Relaxed structures from a DFT study of GaMe3 adsorbed on bare InAs(110)

They can include metastable forms and reference structures, such as a clean host or a free molecule. Learned potentials proposed many of the starting structures, and made any amorphous part.

A slab (As30C3GaH9In30), relaxed in r2SCAN+rVV10 with the first 24 atoms held:
73
Lattice="12.9027 0 0 0 12.1648 0 0 0 30" pbc="T T F"
As 2.15 1.718 5.001
As 6.451 1.719 5
As 10.752 1.718 5.001
As 2.151 7.801 5
As 6.451 7.801 5
As 10.752 7.801 5
In 0 0.429 5.724
In 4.301 0.43 5.723
In 8.601 0.43 5.723
In 0 6.512 5.723
In 4.301 6.512 5.723
In 8.602 6.512 5.723
In 2.15 3.001 7.326
In 6.451 3 7.326
In 10.753 3.001 7.326
In 2.151 9.083 7.326
In 6.451 9.083 7.326
In 10.752 9.083 7.326
As 0 4.536 7.421
As 4.301 4.535 7.42
As 8.602 4.535 7.42
As 0 10.617 7.421
As 4.301 10.618 7.421
As 8.602 10.618 7.421
In 4.302 0.013 9.552
In 12.901 0.013 9.552
As 2.15 1.559 9.564
As 6.458 1.551 9.566
As 10.745 1.552 9.566
In 4.309 6.077 9.563
In 8.601 6.066 9.572
In 12.893 6.078 9.564
As 2.15 7.617 9.555
As 6.456 7.628 9.565
As 10.746 7.628 9.565
In 8.602 12.157 9.57
As 4.302 4.516 11.697
As 8.601 4.518 11.715
As 12.899 4.516 11.697
In 2.15 9.128 11.739
As 4.305 10.646 11.684
As 8.601 10.618 11.721
As 12.898 10.646 11.684
In 2.15 2.976 11.825
In 6.45 2.972 11.825
In 10.752 2.972 11.825
In 6.439 9.098 11.789
In 10.763 9.098 11.789
In 8.601 0.423 13.435
In 4.385 6.47 13.4
In 8.6 6.507 13.39
In 12.816 6.47 13.398
In 0.001 0.353 13.527
In 4.297 0.352 13.529
As 2.149 7.694 13.992
As 2.149 1.721 14.13
As 6.469 7.822 14.134
As 10.732 7.822 14.134
As 6.451 1.704 14.154
As 10.751 1.704 14.152
H 0.283 10.323 14.582
H 3.992 10.333 14.581
C 0.494 10.46 15.65
C 3.791 10.463 15.651
H 0.729 11.504 15.888
H 3.557 11.505 15.898
Ga 2.143 9.379 16.044
H 4.687 10.158 16.192
H 12.503 10.161 16.2
H 1.262 7.499 17.561
H 3.033 7.509 17.57
C 2.144 8.142 17.572
H 2.136 8.707 18.508

A slab (As30C3GaH9In30), relaxed in r2SCAN+rVV10 with the first 24 atoms held:
73
Lattice="12.9027 0 0 0 12.1648 0 0 0 30" pbc="T T F"
As 2.15 1.718 5.001
As 6.451 1.719 5
As 10.752 1.718 5.001
As 2.151 7.801 5
As 6.451 7.801 5
As 10.752 7.801 5
In 0 0.429 5.724
In 4.301 0.43 5.723
In 8.601 0.43 5.723
In 0 6.512 5.723
In 4.301 6.512 5.723
In 8.602 6.512 5.723
In 2.15 3.001 7.326
In 6.451 3 7.326
In 10.753 3.001 7.326
In 2.151 9.083 7.326
In 6.451 9.083 7.326
In 10.752 9.083 7.326
As 0 4.536 7.421
As 4.301 4.535 7.42
As 8.602 4.535 7.42
As 0 10.617 7.421
As 4.301 10.618 7.421
As 8.602 10.618 7.421
In 0.002 0.012 9.553
In 8.599 0.013 9.553
As 2.156 1.551 9.566
As 6.444 1.551 9.566
As 10.752 1.558 9.564
In 0.009 6.077 9.564
In 4.3 6.066 9.572
In 8.591 6.076 9.563
As 2.156 7.628 9.565
As 6.445 7.628 9.565
As 10.751 7.616 9.554
In 4.3 12.156 9.57
As 0.001 4.515 11.697
As 4.299 4.516 11.715
As 8.598 4.515 11.697
In 10.75 9.127 11.738
As 0.003 10.645 11.685
As 4.299 10.617 11.721
As 8.596 10.645 11.684
In 2.148 2.971 11.826
In 6.451 2.971 11.826
In 10.751 2.974 11.825
In 2.138 9.097 11.789
In 6.461 9.097 11.789
In 4.299 0.421 13.436
In 0.084 6.469 13.399
In 4.299 6.505 13.39
In 8.513 6.468 13.399
In 12.897 0.35 13.53
In 8.602 0.35 13.529
As 10.749 7.691 13.989
As 10.75 1.72 14.129
As 2.168 7.82 14.135
As 6.43 7.821 14.134
As 2.148 1.702 14.154
As 6.449 1.703 14.153
H 8.878 10.317 14.586
H 12.612 10.319 14.59
C 9.095 10.454 15.652
C 12.393 10.456 15.655
H 9.335 11.498 15.888
H 12.151 11.499 15.89
Ga 10.744 9.371 16.043
H 0.38 10.161 16.212
H 8.204 10.158 16.208
H 9.856 7.493 17.559
H 11.627 7.494 17.563
C 10.741 8.131 17.569
H 10.739 8.695 18.505

A slab (As30C3GaH9In30), relaxed in r2SCAN+rVV10 with the first 24 atoms held:
73
Lattice="12.9027 0 0 0 12.1648 0 0 0 30" pbc="T T F"
As 2.15 1.718 5.001
As 6.451 1.719 5
As 10.752 1.718 5.001
As 2.151 7.801 5
As 6.451 7.801 5
As 10.752 7.801 5
In 0 0.429 5.724
In 4.301 0.43 5.723
In 8.601 0.43 5.723
In 0 6.512 5.723
In 4.301 6.512 5.723
In 8.602 6.512 5.723
In 2.15 3.001 7.326
In 6.451 3 7.326
In 10.753 3.001 7.326
In 2.151 9.083 7.326
In 6.451 9.083 7.326
In 10.752 9.083 7.326
As 0 4.536 7.421
As 4.301 4.535 7.42
As 8.602 4.535 7.42
As 0 10.617 7.421
As 4.301 10.618 7.421
As 8.602 10.618 7.421
As 2.144 1.546 9.565
As 6.452 1.533 9.555
As 10.759 1.546 9.565
In 0 6.074 9.571
In 4.299 6.095 9.552
In 8.604 6.095 9.552
As 2.144 7.634 9.566
As 6.451 7.64 9.563
As 10.759 7.634 9.566
In 0 12.149 9.573
In 4.292 12.16 9.564
In 8.612 12.16 9.564
In 6.452 3.045 11.738
As 0 4.536 11.722
As 4.297 4.563 11.685
As 8.606 4.563 11.684
As 0 10.599 11.716
As 4.299 10.598 11.697
As 8.604 10.599 11.697
In 2.162 3.015 11.789
In 10.741 3.015 11.789
In 2.152 9.054 11.826
In 6.452 9.058 11.824
In 10.751 9.054 11.826
In 0 0.423 13.391
In 4.215 0.387 13.4
In 8.688 0.387 13.4
In 0 6.504 13.436
In 4.305 6.433 13.529
In 8.599 6.433 13.529
As 6.451 1.61 13.991
As 2.131 1.738 14.135
As 10.772 1.739 14.135
As 6.452 7.803 14.128
As 2.151 7.785 14.153
As 10.753 7.785 14.153
H 4.577 4.234 14.592
H 8.308 4.242 14.582
C 8.098 4.378 15.65
C 4.801 4.374 15.656
H 5.042 5.418 15.887
H 7.859 5.42 15.889
Ga 6.451 3.292 16.043
H 3.913 4.081 16.218
H 8.992 4.081 16.199
H 5.572 1.418 17.569
H 7.343 1.421 17.566
C 6.457 2.057 17.573
H 6.458 2.624 18.508

A slab (As30C3GaH9In30), relaxed in r2SCAN+rVV10 with the first 24 atoms held:
73
Lattice="12.9027 0 0 0 12.1648 0 0 0 30" pbc="T T F"
As 2.15 1.718 5.001
As 6.451 1.719 5
As 10.752 1.718 5.001
As 2.151 7.801 5
As 6.451 7.801 5
As 10.752 7.801 5
In 0 0.429 5.724
In 4.301 0.43 5.723
In 8.601 0.43 5.723
In 0 6.512 5.723
In 4.301 6.512 5.723
In 8.602 6.512 5.723
In 2.15 3.001 7.326
In 6.451 3 7.326
In 10.753 3.001 7.326
In 2.151 9.083 7.326
In 6.451 9.083 7.326
In 10.752 9.083 7.326
As 0 4.536 7.421
As 4.301 4.535 7.42
As 8.602 4.535 7.42
As 0 10.617 7.421
As 4.301 10.618 7.421
As 8.602 10.618 7.421
As 2.144 1.546 9.565
As 6.452 1.533 9.554
As 10.759 1.546 9.565
In 0 6.074 9.571
In 4.299 6.095 9.552
In 8.604 6.095 9.552
As 2.144 7.634 9.566
As 6.452 7.64 9.564
As 10.759 7.634 9.566
In 0 12.148 9.573
In 4.291 12.159 9.564
In 8.612 12.159 9.564
In 6.451 3.045 11.737
As 0 4.535 11.721
As 4.297 4.563 11.684
As 8.606 4.563 11.684
As 0 10.598 11.715
As 4.298 10.597 11.697
As 8.604 10.598 11.697
In 2.162 3.014 11.789
In 10.741 3.015 11.789
In 2.152 9.053 11.826
In 6.451 9.057 11.825
In 10.751 9.054 11.826
In 0 0.423 13.39
In 4.215 0.386 13.399
In 8.688 0.386 13.399
In 0 6.504 13.436
In 4.305 6.431 13.531
In 8.599 6.433 13.529
As 6.451 1.609 13.989
As 2.131 1.738 14.135
As 10.772 1.738 14.134
As 6.452 7.802 14.129
As 2.151 7.784 14.153
As 10.753 7.785 14.153
H 4.574 4.231 14.592
H 8.313 4.237 14.585
C 4.8 4.374 15.655
C 8.098 4.375 15.651
H 5.045 5.418 15.882
H 7.857 5.418 15.887
Ga 6.45 3.29 16.041
H 3.913 4.085 16.22
H 8.989 4.08 16.206
H 5.565 1.415 17.563
H 7.336 1.413 17.56
C 6.451 2.052 17.568
H 6.454 2.616 18.504

A slab (As30C3GaH9In30), relaxed in r2SCAN+rVV10 with the first 24 atoms held:
73
Lattice="12.9027 0 0 0 12.1648 0 0 0 30" pbc="T T F"
As 2.15 1.718 5.001
As 6.451 1.719 5
As 10.752 1.718 5.001
As 2.151 7.801 5
As 6.451 7.801 5
As 10.752 7.801 5
In 0 0.429 5.724
In 4.301 0.43 5.723
In 8.601 0.43 5.723
In 0 6.512 5.723
In 4.301 6.512 5.723
In 8.602 6.512 5.723
In 2.15 3.001 7.326
In 6.451 3 7.326
In 10.753 3.001 7.326
In 2.151 9.083 7.326
In 6.451 9.083 7.326
In 10.752 9.083 7.326
As 0 4.536 7.421
As 4.301 4.535 7.42
As 8.602 4.535 7.42
As 0 10.617 7.421
As 4.301 10.618 7.421
As 8.602 10.618 7.421
As 6.45 1.529 9.548
As 2.145 1.546 9.561
As 10.753 1.543 9.563
In -0.001 6.084 9.562
In 4.295 6.092 9.555
In 8.605 6.078 9.565
As 2.147 7.641 9.567
As 6.454 7.631 9.566
As 10.752 7.635 9.566
In 0 12.154 9.57
In 4.29 12.158 9.564
In 8.609 12.151 9.571
In 6.414 3.026 11.735
As 4.27 4.544 11.694
As 8.596 4.516 11.7
As 12.899 4.533 11.697
As 0.007 10.62 11.723
As 4.311 10.633 11.703
As 8.603 10.614 11.717
In 2.139 2.987 11.802
In 10.757 2.994 11.799
In 2.164 9.093 11.808
In 6.446 9.083 11.805
In 10.756 9.085 11.807
In 0.027 0.436 13.42
In 8.634 0.425 13.418
In 4.293 6.507 13.403
In 8.606 6.494 13.391
In 12.898 6.506 13.395
In 4.308 0.35 13.517
As 2.17 1.737 14.129
As 10.777 1.726 14.132
As 6.485 1.769 14.07
As 2.143 7.794 14.128
As 6.455 7.772 14.122
As 10.747 7.789 14.127
H 4.51 10.086 14.835
H 7.764 10.594 15.123
C 4.365 10.831 15.619
H 3.327 11.173 15.624
C 7.636 11.154 16.057
Ga 5.894 12.082 16.125
H 8.47 11.847 16.202
H 4.473 10.266 16.559
H 7.699 10.409 16.856
H 4.505 1.824 17.107
C 5.376 1.263 17.449
H 6.187 1.965 17.642
H 5.113 0.772 18.39

The free adsorbate (C3GaH9), relaxed in r2SCAN+rVV10:
13
C3GaH9
Ga 0 0.008 0.016
C -1.695 0.785 -0.587
H -2.517 0.567 0.096
H -1.958 0.352 -1.558
H -1.626 1.864 -0.727
C 1.697 0.788 -0.579
H 1.953 0.372 -1.559
H 2.52 0.556 0.097
H 1.63 1.87 -0.7
C -0.001 -1.566 1.184
H 0.004 -1.23 2.226
H -0.892 -2.181 1.049
H 0.885 -2.186 1.043
